## Ir(CH2CHCH2)(CH2CCH2) adsorbed on Si-terminated IrSi(011) (axes b < a < c)
rev-vdW-DF2 results
net adsorbate charge (Bader partitioning of the electron density): -1.34 e
Δφ on adsorption at 1.57 nm² per adsorbate: -0.50 eV
harmonic ν_max of the adsorbate: 3112 cm^-1

## H2 adsorbed on Si-terminated tetragonal MoSi2(112) precovered with 16.9 F per nm², 1.24 nm² cell
rev-vdW-DF2 results
remark: the surface itself rearranges; may include a further rebuilding of the surface
net adsorbate charge (Bader partitioning of the electron density): 0.01 e
work function shift upon adsorption: -0.02 eV
harmonic ν_max of the adsorbate: 4282 cm^-1

## TaF5 adsorbed on bare NiSi(010), in the setting Pnma, whose b is the shortest axis, coverage 0.89 per nm², intact
r2SCAN+rVV10 results
remark: partly dissociated, with a bond stretched by over 18%; the thin slab distorts; at best metastable, as a reacted form is lower in r2SCAN+rVV10
Bader net charge on the adsorbed molecule or its fragments: -0.64 e
Δφ upon adsorption: 0.49 eV

## tricarbonyl(1,3-cyclohexadiene)ruthenium adsorbed on Mo(110), with half a layer of O in threefold hollows (2×1), coverage 0.89 per nm², intact
r2SCAN+rVV10 results
remark: at best metastable, as a reacted form is lower in r2SCAN+rVV10
Bader net charge on the adsorbed molecule or its fragments: -1.21 e
Δφ upon adsorption: -1.07 eV

## adsorbed MoCl5 on a bare α-Al2O3 (0001) surface, associative (non-dissociative) adsorption at 0.73 nm⁻²
r2SCAN+rVV10 results
remark: partly dissociated, with a bond stretched by over 18%; at best metastable, as a reacted form is lower in r2SCAN+rVV10; a bond of the surface opens
Bader net charge on the adsorbed molecule or its fragments: -0.69 e
vacuum energy level shift on adsorption: 0.46 eV
magnitude of the net Hirshfeld spin moment on the adsorbate: 1.05 μB

## Rh(cod)Cp adsorbed on Rh(111) precovered with 5.1 H per nm², 1.57 nm² cell, cod: 1,5-cyclooctadiene
rev-vdW-DF2 results
net adsorbate charge (Bader partitioning of the electron density): 0.17 e
work function shift upon adsorption: -1.67 eV
harmonic ν_max of the adsorbate: 3098 cm^-1

## W(NtBu)2(NMe2)2 adsorbed on fluorinated β-Ga2O3(010), with 2.9 terminal F and 8.7 bridging F per nm², coverage 0.49 per nm², intact
r2SCAN+rVV10 results
remark: the surface is metastable, as it has a lower form
Bader net charge on the adsorbed molecule or its fragments: 0.48 e
vacuum energy level shift on adsorption: -1.31 eV

## Ta(NMe2)5 adsorbed on Si(100)-(2×1), with one F on each dimer atom, coverage 0.85 per nm², intact
r2SCAN+rVV10 results
remark: at best metastable, as a reacted form is lower in r2SCAN+rVV10
Bader net charge on the adsorbed molecule or its fragments: 0.13 e
vacuum energy level shift on adsorption: -1.84 eV

## SiH2Br/W(110)
rev-vdW-DF2 results
net adsorbate charge (Bader partitioning of the electron density): -0.56 e
Δφ on adsorption at 1.14 nm² per adsorbate: 0.10 eV
harmonic ν_max of the adsorbate: 1549 cm^-1

## Al(CH3CH(CH2)CH3)Br fragment adsorbed on the aluminum-terminated (110) surface of Al3Ti
rev-vdW-DF2 results
net adsorbate charge (Bader partitioning of the electron density): -0.55 e
Δφ on adsorption at 1.4 nm² per adsorbate: 0.00 eV
harmonic ν_max of the adsorbate: 3000 cm^-1

## Al(C2H5)3I/Al3Sc(111) with mixed Al/Sc termination
rev-vdW-DF2 results
net adsorbate charge (Bader partitioning of the electron density): -0.78 e
Δφ on adsorption at 1.16 nm² per adsorbate: 0.02 eV
harmonic ν_max of the adsorbate: 2981 cm^-1

## iPrOH adsorbed on bare θ-TaN(0001), ending in Ta, associative (non-dissociative) adsorption at 1.12 nm⁻²
r2SCAN+rVV10 results
remark: the surface is metastable, as it has a lower form; at best metastable, as a reacted form is lower in r2SCAN+rVV10
Bader net charge on the adsorbed molecule or its fragments: -0.02 e
Δφ upon adsorption: -1.40 eV

## NH2 adsorbed on Ru(0001) precovered with 1 ML H in fcc hollows, associative (non-dissociative) adsorption at 0.99 nm⁻²
r2SCAN+rVV10 results
remark: at best metastable, as a reacted form is lower in r2SCAN+rVV10; a bond of the surface opens
Bader net charge on the adsorbed molecule or its fragments: -0.31 e
Δφ upon adsorption: -0.54 eV
magnitude of the net Hirshfeld spin moment on the adsorbate: 0.00 μB

## atomic H adsorbed on AlN(10-10), with one F on each top Al and one H on each top N, adsorbate density 1.08 nm^-2
r2SCAN+rVV10 results
Bader net charge on the adsorbed molecule or its fragments: 0.02 e
vacuum energy level shift on adsorption: -0.05 eV
magnitude of the net Hirshfeld spin moment on the adsorbate: 0.86 μB

## WCl5-adsorbed hydroxylated m-ZrO2 (-111) surface, 4.5 bridging OH groups/nm², associative (non-dissociative) adsorption at 0.75 nm⁻²
r2SCAN+rVV10 results
remark: a bond of the surface opens
Bader net charge on the adsorbed molecule or its fragments: -0.50 e
vacuum energy level shift on adsorption: 1.13 eV
magnitude of the net Hirshfeld spin moment on the adsorbate: 1.00 μB

## CH3C(CH)NC/CoSi(100) with mixed Co/Si termination
rev-vdW-DF2 results
net adsorbate charge (Bader partitioning of the electron density): -1.04 e
Δφ on adsorption at 1.17 nm² per adsorbate: -0.25 eV
harmonic ν_max of the adsorbate: 3040 cm^-1

## Ti(CH3C(CH2)CH3)Br3 adsorbed on Al-terminated γ-TiAl(110)
rev-vdW-DF2 results
remark: some starts fell apart, so it may be short-lived
net adsorbate charge (Bader partitioning of the electron density): -2.25 e
Δφ on adsorption at 1.37 nm² per adsorbate: 0.24 eV
harmonic ν_max of the adsorbate: 3005 cm^-1

## Mo(PF3)3/β-Mo2N(001) (mixed Mo/N termination)
rev-vdW-DF2 results
net adsorbate charge (Bader partitioning of the electron density): -0.58 e
Δφ on adsorption at 1.62 nm² per adsorbate: 0.96 eV
harmonic ν_max of the adsorbate: 833 cm^-1

## NbCl5 adsorbed on hydroxylated α-cristobalite SiO2(101) with 4.9 single Si–OH groups per nm², associative (non-dissociative) adsorption at 0.61 nm⁻²
r2SCAN+rVV10 results
Bader net charge on the adsorbed molecule or its fragments: -0.04 e
vacuum energy level shift on adsorption: 0.18 eV

## SiH2CH3/CoSi2(110) with mixed Co/Si termination
rev-vdW-DF2 results
net adsorbate charge (Bader partitioning of the electron density): 0.08 e
Δφ on adsorption at 1.21 nm² per adsorbate: -0.41 eV
harmonic ν_max of the adsorbate: 3028 cm^-1

## WF6 on hydroxyl-covered wurtzite ZnO (10-10) with μ1-OH, bridging OH and H2O densities of 3.0, 3.0 and 3.0 nm⁻², respectively, associative (non-dissociative) adsorption at 0.75 nm⁻²
r2SCAN+rVV10 results
remark: a bond of the surface opens
Bader net charge on the adsorbed molecule or its fragments: -0.67 e
vacuum energy level shift on adsorption: 1.31 eV

## MeOH adsorbed on fluorinated anatase TiO2(101), with 5.2 terminal F and 5.2 bridging F per nm², associative (non-dissociative) adsorption at 0.86 nm⁻²
r2SCAN+rVV10 results
Bader net charge on the adsorbed molecule or its fragments: 0.13 e
vacuum energy level shift on adsorption: -0.86 eV

## OSiO/NiAl(110) with mixed Al/Ni termination
rev-vdW-DF2 results
net adsorbate charge (Bader partitioning of the electron density): -1.22 e
Δφ on adsorption at 0.94 nm² per adsorbate: 0.50 eV
harmonic ν_max of the adsorbate: 1026 cm^-1

## BBB* on the Si-terminated RhSi(011) surface (MnP structure type, axes b < a < c)
rev-vdW-DF2 results
net adsorbate charge (Bader partitioning of the electron density): -1.07 e
Δφ on adsorption at 1.58 nm² per adsorbate: 0.12 eV
harmonic ν_max of the adsorbate: 1075 cm^-1